Calculated properties

r2SCAN meta-GGA run on Pb3STe2 in I4/mmm, -0.8% biaxial strain in the (001) plane finished: directionally averaged hole effective mass (harmonic mean) = 0.143 m₀, E_strain = 1.669 meV/atom, half-trace of the in-plane stress tensor (compression negative) = -1.026 GPa
MACE-MPA-0 (machine-learned potential) run on AlCdCoRu in P4mm, No. 99 finished: atomic volume = 14.6 Å³/atom
DFT-LDA run on SiCN2H5BrCl2 in Pmm2, No. 25, at 1 GPa finished: computed minimum vertical band gap = 0.977 eV
GGA-PBE run on Al2GaP3 in Cm, No. 8, +1.5% uniaxial strain along [001] finished: computed band-gap energy = 1.60 eV
PET-MAD-S 1.6 (machine-learned potential) run on ScGaAl2N4 in Pm, +4.5% biaxial strain in the (010) plane finished: atomic volume = 12.4 Å³/atom
GGA-PBE run on ZrSc2Ba in P-6m2, No. 187 finished: enthalpy of formation = 0.28 eV per atom
GGA-PBE run on ordered Cs0.5Rb0.5CaCl3 in P4/mmm, No. 123 finished: effective mass of electrons = 0.41 m₀
EAM (force field) run on CuCo in Cmmm, No. 65 (remark: without LO-TO splitting) finished: top zone-centre optical mode = 301 1/cm
SevenNet-0 (machine-learned potential) run on ordered MgHf0.5Zr0.5O3 in I4/m, No. 87 finished: lowest optical-branch frequency at the BZ center (negative for an imaginary mode) = -280.6 1/cm
rev-vdW-DF2 run on ordered GeS0.25Se0.75 in Pm, No. 6, +1% uniaxial strain along [001], other dimensions held finished: average nearest-neighbor distance ⟨dNN⟩ = 2.545 Å, shortest Se nearest-neighbour distance = 2.587 Å, largest Se–ligand distance in the first coordination shell = 2.603 Å
GGA-PBEsol run on ordered PbHf0.5Ti0.5O3 in Pmm2, No. 25 finished: atomic volume = 13.4 Å³/atom
GGA-PBEsol run on SnZrTe4, two-dimensional crystal, +3.2% biaxial strain in its plane finished: average nearest-neighbor distance ⟨dNN⟩ = 2.914 Å, geometric thickness (center to center of the outermost atoms) = 3.463 Å, shortest Te nearest-neighbour distance = 2.903 Å, largest Te–ligand distance in the first coordination shell = 3.056 Å